Simulation summary

InRh4Hf2Li (R-3m), neutral missing rhodium atom (v_Rh) (next to 4 Hf, 1 In, 3 Li and 6 Rh), 32 atoms per supercell, pure elements as reference
functional: RPBE
remark: doubtful: it includes the strain energy of another functional's geometry
formation energy E_f: 2.22 eV

AlIn2BP4 (Cm)
functional: PET-OMat-S (machine-learned potential)
bulk modulus K: 76 GPa

Ru2LaP2(101) surface (I4/mmm), t_film = 3.8 Å
functional: DFT (LDA)
density of states N(E) averaged over approximately E_F ± 0.2 eV: 1.203 states/eV per atom

Ti3Sr2BaO9 (P3m1)
functional: DFT (LDA)
remark: doubtful: it includes the strain energy of another functional's geometry
energy relative to the composition-weighted average of BaTiO3 and SrTiO3 in their R3m forms: 5.232 meV atom⁻¹

Ga4AlP5 (Imm2), neutral Ga vacancy (site 2 of 2), 30-atom cell
functional: DFT-PBEsol
remark: doubtful
net spin magnetic moment per cell: 0.157 Bohr magnetons
largest local spin magnetic moment μ_spin: 0.029 Bohr magnetons

Cd3S2Se(010) surface (Imm2), t_film = 12.6 Å
functional: DFT-PBEsol
γ_surf: 0.43 J/m²

Sn3ZrAsTe7 (Cm), pair in the far arrangement
functional: DFT-PBEsol
remark: doubtful
E(pair) − E(isolated defects): -0.007 eV

CsCl-type SiCo
functional: DFT-PBEsol
density of states N(E) averaged over approximately E_F ± 0.2 eV: 0.882 states/eV per atom
mean magnitude of the group velocity on the Fermi surface: 2.521 10⁵ m/s
spin polarization near the Fermi level: -55.11 %
largest local spin magnetic moment μ_spin: 0.535 Bohr magnetons

NbTaN (P3m1), neutral missing nitrogen atom (v_N), 27-atom simulation cell
functional: DFT (LDA)
density of states N(E) averaged over approximately E_F ± 0.4 eV: 0.491 states/eV per atom

ordered Ba0.5Ca0.5Al2 (Pmmm), neutral aluminum self-interstitial (Al_i), 24 atoms per supercell, pure elements as reference
functional: DFT-PBEsol
remark: doubtful: it includes the strain energy of another functional's geometry
formation energy E_f: -0.08 eV

AlGaS3 (C2/m), germanium-on-gallium substitution (Ge_Ga), 16.7% Ge substitution
functional: DFT (LDA)
remark: doubtful
net spin magnetic moment per cell: 0.500 Bohr magnetons
largest local spin magnetic moment μ_spin: 0.099 Bohr magnetons

InBNP(11-20) surface (P3m1), t_film = 5.1 Å
functional: PW91
calculated VBM–CBM gap: 0.42 eV